DFT results

At the r²SCAN+rVV10 level, a short-circuited metal-insulator-metal stack (metal: Ta(111), insulator: wurtzite Al0.86B0.14N(0001)) (8 cation planes thick, ordered alloy with zigzag chains of the rarer cation, bcc Ta strained to fit the film, single domain, planes counted from the interface that the polarization points away from) (remark: not checked against measurements; an electrode reconstructed; an interface reacted) shows a DOS at the Fermi level in cation layer 1 of 0.011 per eV per cation, a DOS at the Fermi level in cation layer 2 of 0.00096 per eV per cation, a DOS at the Fermi level in cation layer 3 of 0.00011 per eV per cation, a DOS at the Fermi level in cation layer 4 of 1.8e-05 per eV per cation, a DOS at the Fermi level in cation layer 5 of 6.9e-05 per eV per cation and a DOS at the Fermi level in cation layer 6 of 0.00052 per eV per cation.
According to r²SCAN+rVV10, a shorted capacitor of polar (Pca21) HfO2 (001) between NiSi2(110) electrodes (8 cation planes thick, fluorite-type NiSi2 strained to fit the film, abrupt single-domain model, polarization counted from cubic fluorite, polarized from bottom to top, with one O moved from the film's outermost layer into the electrode at the bottom interface, one per 79 Å², neutral cell, planes counted from the interface that the polarization points away from) (remark: not checked against measurements) has a DOS at the Fermi level in cation layer 1 of 0.042 per eV per cation, a DOS at the Fermi level in cation layer 2 of 0.0015 per eV per cation, a DOS at the Fermi level in cation layer 3 of 0.00011 per eV per cation, a DOS at the Fermi level in cation layer 4 of 7.6e-06 per eV per cation, a DOS at the Fermi level in cation layer 5 of 2e-05 per eV per cation and a DOS at the Fermi level in cation layer 6 of 0.00026 per eV per cation.
According to r²SCAN+rVV10, an MFM capacitor at V = 0 (film: Pca21 Hf0.5Zr0.5O2 (111), both electrodes: Ru (0001)) (6 cation planes thick, ordered alloy, hcp Ru strained to fit the film, abrupt single-domain model, polarization counted from cubic fluorite, with W in place of the metal of the electrode's first plane at its top interface, polarized away from the top interface, planes counted from the interface that the polarization points away from) (remark: not checked against measurements) has a DOS at the Fermi level in cation layer 1 of 0.098 per eV per cation, a DOS at the Fermi level in cation layer 2 of 0.0046 per eV per cation, a DOS at the Fermi level in cation layer 3 of 0.00025 per eV per cation, a DOS at the Fermi level in cation layer 4 of 0.00034 per eV per cation, a DOS at the Fermi level in cation layer 5 of 0.0063 per eV per cation and a DOS at the Fermi level in cation layer 6 of 0.13 per eV per cation.
At the r²SCAN+rVV10 level, a short-circuited metal-insulator-metal stack (metal: Al(111), insulator: wurtzite AlN(0001)) (12-cation-layer monodomain film, abrupt interfaces, face-centered cubic aluminum strained to match, polarization pointing from the first layer to the last) (remark: not checked against measurements; an electrode reconstructed) shows a DOS at the Fermi level in cation layer 1 of 0.0036 per eV per cation, a DOS at the Fermi level in cation layer 2 of 0.00035 per eV per cation, a DOS at the Fermi level in cation layer 3 of 3.3e-05 per eV per cation, a DOS at the Fermi level in cation layer 4 of 3.4e-06 per eV per cation, a DOS at the Fermi level in cation layer 5 of 3.5e-07 per eV per cation and a DOS at the Fermi level in cation layer 6 of 7.7e-08 per eV per cation.
At the r²SCAN+rVV10 level, a short-circuited SrRuO3/PbTiO3/SrRuO3 (001) capacitor with a tetragonal P4mm film and SrO-terminated electrodes (17 cation planes thick, ending in TiO2, cubic perovskite SrRuO3 strained to fit the film, abrupt single-domain model, with Nb in place of all the outermost cations at its top interface, polarized away from the top interface, reached by spontaneous reversal from the opposite polarity, planes counted from the interface that the polarization points away from) (remark: not checked against measurements) shows a DOS at the Fermi level in cation layer 1 of 0.16 per eV per cation, a DOS at the Fermi level in cation layer 2 of 0.0011 per eV per cation, a DOS at the Fermi level in cation layer 3 of 0.00052 per eV per cation, a DOS at the Fermi level in cation layer 4 of 4.7e-05 per eV per cation, a DOS at the Fermi level in cation layer 5 of 0.00082 per eV per cation and a DOS at the Fermi level in cation layer 6 of 0.00011 per eV per cation.
At the r²SCAN+rVV10 level, a shorted capacitor of wurtzite Al0.67Sc0.33N (0001) between Mo(110) electrodes (8 cation planes thick, ordered alloy with zigzag chains of the rarer cation, bcc Mo strained to fit the film, single domain, with In in place of all the outermost cations at its top interface, polarized toward the top interface, planes counted from the interface that the polarization points away from) (remark: not checked against measurements; an interface reacted) shows a DOS at the Fermi level in cation layer 1 of 0.043 per eV per cation, a DOS at the Fermi level in cation layer 2 of 0.0047 per eV per cation, a DOS at the Fermi level in cation layer 3 of 0.00063 per eV per cation, a DOS at the Fermi level in cation layer 4 of 0.00011 per eV per cation, a DOS at the Fermi level in cation layer 5 of 0.00019 per eV per cation and a DOS at the Fermi level in cation layer 6 of 0.0012 per eV per cation.
According to r²SCAN+rVV10, a hexagonal wurtzite Zn0.67Mg0.33O(0001) slab between the Ni-terminated (001) surfaces of two NiAl electrodes shorted together (t = 8 cation planes, ordered alloy with the scarcer cation in zigzag chains, NiAl (CsCl structure) with in-plane lattice set to the film's, abrupt interfaces, single ferroelectric domain, plane index counted from the interface P is directed away from) (remark: not checked against measurements) has a DOS at the Fermi level in cation layer 1 of 0.014 per eV per cation, a DOS at the Fermi level in cation layer 2 of 0.0028 per eV per cation, a DOS at the Fermi level in cation layer 3 of 0.00088 per eV per cation, a DOS at the Fermi level in cation layer 4 of 0.00047 per eV per cation, a DOS at the Fermi level in cation layer 5 of 0.00043 per eV per cation and a DOS at the Fermi level in cation layer 6 of 0.00097 per eV per cation.
At the r²SCAN+rVV10 level, a shorted capacitor of wurtzite Al0.67Sc0.33N (0001) between Ti-ended TiN(111) electrodes (8 cation planes thick, ordered alloy with zigzag chains of the rarer cation, rock-salt TiN strained to fit the film, abrupt single-domain model, with Hf in place of all the outermost cations at its top interface, polarized toward the top interface, planes counted from the interface that the polarization points away from) (remark: not checked against measurements; the electrode is strained by up to 5.6%) shows a DOS at the Fermi level in cation layer 1 of 0.057 per eV per cation, a DOS at the Fermi level in cation layer 2 of 0.0075 per eV per cation, a DOS at the Fermi level in cation layer 3 of 0.00086 per eV per cation, a DOS at the Fermi level in cation layer 4 of 0.00024 per eV per cation, a DOS at the Fermi level in cation layer 5 of 0.00047 per eV per cation and a DOS at the Fermi level in cation layer 6 of 0.0052 per eV per cation.